Simulation summary

Compound; Symmetry; Case; observed; Method; Workfunction [eV]
(010) CoSi surface; P2_1/c; treated as non-magnetic; CoSi (P213): work function = 4.87 eV (polycrystal); r²SCAN; 4.7
(110) ZnFe surface; P4/mmm; -; -; r²SCAN; 4.4
(103) Pd2Mn surface; P4/mmm; -; -; r²SCAN; 4.7
(130) GeTe surface; Cmcm; -; GeTe (R3m): work function = 4.8 eV (2e+20 carriers per cm³, p-type, from Al-Al2O3-GeTe junction, tunnelling); r²SCAN+rVV10; 4.2
(2-1-12) IrCr6ScTe12 surface; P-31m; -; -; r²SCAN; 5.0
hexagonal MnPtGa; P63/mmc; (10-13) surface; -; r²SCAN; 4.3
Cr2Al; P-3m1; (01-11) surface; -; r²SCAN+rVV10; 4.7
ThCo2; I41/amd; (110) surface; -; r²SCAN; 3.5
(001) TiHf2Li4S6 surface; P2_1/m; -; -; r²SCAN; 2.3
(112) GaIr2OsMn4 surface; P4/mmm; -; -; r²SCAN; 4.8
(116) PtPdMn surface; I4/mmm; -; -; r²SCAN; 4.8
(001) Sn4CrNb surface; F222; -; -; PBEsol; 4.5
(011) GaMn surface; Pmma; -; -; r²SCAN; 4.5
ThPt3; Pm-3m; (110) surface; -; r²SCAN; 4.2
(110) MnNb2 surface; I4/mmm; treated as non-magnetic; -; r²SCAN; 4.3
(10-12) Ti2Hf surface; P6/mmm; -; -; r²SCAN; 3.6